Computed values

Crystal, Symmetry, System, Method, Remark, Result
AgMo3O6(PO4)2, P21/m, "(10-1) surface, ending in Ag (out of AgMo) over 2 O, Mo, O, O, O, O, Mo (out of AgMo) and P", r2SCAN+U, -, "Ag surface-atom displacement along the outward normal, referenced to the slab center -1.20 Å"
CaF2, Fm-3m, Y on Ca's site next to Y on Ca's site, PBE0, the host may rearrange around Y_Ca–Y_Ca(-1); the host may rearrange around Y_Ca–Y_Ca(-2), ε(−2/−1) − E_v 9.80 eV
Mg1 O15 V6, Cm, -, r2SCAN, -, cell volume per atom 12.1 Å3/atom
In1 P1, -, Ba incorporated on the In sublattice, r2SCAN+rVV10 with HSE06 band edges, -, PL band width W(300 K) for hole capture by the -1 state 0.32 eV
Mg6 S1 Se5, C2/m, "Se vacancy defect, site 4g at 0 0.33 0", r2SCAN with HSE06 band edges, further charges may be stable, ε(+1/+2) − E_v 2.13 eV; E_c − ε(+1/+2) 0.65 eV; ε(0/+1) − E_v 2.31 eV; E_c − ε(0/+1) 0.47 eV
Cu1 O6 Sr2 Te1, I4/m, "(100) surface plane, terminated by 2 O over Sr2CuTeO2", r2SCAN, -, surface formation energy 1.24 J m-2
2H-WSe2, P63/mmc, Ta incorporated on the W sublattice, HSE06, shallow levels aren't counted, only stable charge state -1 e
monoclinic HfO2, -, oxygen divacancy, PBE0, -, ε(+3/+4) − E_v 3.53 eV; ε(+2/+3) − E_v 3.84 eV; ε(+1/+2) − E_v 4.00 eV; ε(0/+1) − E_v 4.50 eV; ε(−1/0) − E_v 5.30 eV; ε(−2/−1) − E_v 5.69 eV